Task: estimate the r2SCAN result for hexagonal GaN (P63mc) in which Mg substitutes for 1.39% of the Ga (dopant concentration 6.1×10²⁰ cm⁻³) (periodically repeated neutral dopants, lattice constants fixed at the undoped r2SCAN values, no SOC) (remark: not checked against measurements).
Answer: band velocity relative to the undoped band's (corrected for the array's band folding, at the Fermi surface) 0.93, spectral weight kept by the unfolded band (at the Fermi surface) 78 %, share of the band on Mg (at the Fermi surface) 0.5 % and share of the band on the replaced atom before doping (at the Fermi surface) 0.3 %

Q: What does harmonic transition-state theory on RPBE//rev-vdW-DF2 give for the reaction AlH(EtCp)* → AlH* + (EtCp)* on Al-terminated RuAl(100) (remark: DFT didn't follow the whole path)?
A: The log10 of the forward rate constant in s⁻¹ (200 °C) is 7.2, the log10 of the forward rate constant in s⁻¹ (300 °C) is 8.1, the log10 of the forward rate constant in s⁻¹ (400 °C) is 8.8 and the log10 of the backward rate constant in s⁻¹ (300 °C, per site at unit coverages) is 6.9.

Q: What does HSE06 give for Ga-site Rh (Rh_Ga) in GaAs (remark: unreliable, as a larger cell changes the relaxation energy greatly)?
A: The mean phonon energy (hole capture at charge -1) is 22 meV.

Task: estimate the r2SCAN result for a Ga atom (bonded to 5 O at 1.90 to 1.99 Å) in low-density a-InGaZnO4 model with ρ = 4.75 g·cm⁻³ (pristine, quenched model 5) (remark: such values missed their lab check; a learned potential made the glass).
Answer: quadrupole coupling C_Q of ⁷¹Ga 11.4 MHz and field-gradient asymmetry η 0.62

Task: estimate the HSE06 result for Hf-site Mn (Mn_Hf) in monoclinic HfO2 (charge +1, spin 2, about C1 symmetry, nucleus: O with 1 Mn at 1.84 Å and 2 Hf at 2.09 to 2.15 Å, 1.84 Å from the atom with the most spin) (remark: the ground state is unsure).
Answer: isotropic ¹⁷O hyperfine coupling a 0.87 MHz, axial ¹⁷O hyperfine coupling b (A∥ = a + 2b) 3.71 MHz, quadrupole coupling eQVzz/h of ¹⁷O -5.02 MHz, field-gradient asymmetry η 0.31, net spin on the atom (in its Voronoi cell) 0.016 electrons and net s spin on the atom (in its PAW sphere) -0.001 electrons

Task: estimate the r2SCAN result for Ca2Pd2In (C2/c) (structure optimized with r2SCAN, axes chosen so that a > c > b).
Answer: mean Fermi velocity 5.80 ×10⁵ m/s

Q: What does r2SCAN+rVV10 give for the reaction In(CH3)3(g) + NH2* → NH(In(CH3)2)* + CH4(g) (exchange with a surface group; the two bonds swap partners) at a surface Ga atom on otherwise clean (10-10)-oriented GaN surface (adjacent N-H group, surface supercell of 1.32 nm²) (remark: not checked against measurements; other bonds change too)?
A: The reaction energy (from the separated reactants to the separated products) is -2.38 eV, the reaction energy (from the separated reactants to the adsorbed products, before desorption) is -2.49 eV and the desorption energy of the gaseous product is 0.11 eV.

Task: estimate the RPBE on rescaled rev-vdW-DF2 geometries result for tungsten replacing one silicon atom in the topmost atomic plane of the cobalt/silicon-terminated (100) surface of CoSi (remark: the same calculation in rev-vdW-DF2 missed its lab check on pure metals; the clean slab may be magnetic).
Answer: substitution energy (W taken from solid W, Si returned to solid Si) 2.23 eV